DFT results

r²SCAN run on NaCu4O(PO4)2Cl (P21/c) finished: ΔHf = -1.61 eV/atom
r²SCAN run on Y8GaGe5 (I-4) finished: ΔHf = -0.93 eV/atom